Calculated properties

With LAK on r2SCAN geometries, we obtain for a Ga atom (neighbours O at 1.85, 1.92, 1.99 and 2.00 Å; H at 1.65 Å; nearest metal In at 3.08 Å; 1.65 Å from the defect) at interstitial H (charge -1; as H on metal; nearest metals Ga at 1.6 Å, In at 2.0 Å, Ga at 2.9 Å, Ga at 3.1 Å and Ga at 3.1 Å) in low-density amorphous InGaZnO4 (5.24 g/cm³) (remark: such values missed their lab check; a learned potential made the glass; usually not the lowest form at this charge) a ⁷¹Ga NMR quadrupolar coupling parameter C_Q of -7.2 MHz and a quadrupole asymmetry parameter η of 0.85.